Calculated properties

AuNiSn, (001) film, about 12 Å thick; AM05; work function φ: 4.27 eV
EuCo2Si2(101) in I4/mmm, tetragonal, 10.9 Å thick layer; GGA-PBE; work function φ: 4.58 eV
B2 cobalt monoaluminide(110), 6.0 Å thick layer; DFT-LDA; work function φ: 4.98 eV
Al2Ru(110) in Fm-3m, cubic, 8.2 Å thick layer; DFT-LDA; work function φ: 4.62 eV
rock-salt ytterbium(II) sulfide(001) in Fm-3m, cubic, 14.1 Å thick layer; r²SCAN; work function φ: 2.49 eV
CrPI in R3m, rhombohedral, 2D sheet, 4 layers thick; rev-vdW-DF2 (remark: doubtful); work function φ: 4.58 eV
Co3ZnSi5(11-20) in P3m1, trigonal, 7.6 Å thick layer; GGA-PBE; work function φ: 4.62 eV
TaMo, (010)-oriented film, around 9 Å thick, {110} surface in the parent cubic setting; r²SCAN; work function φ: 4.73 eV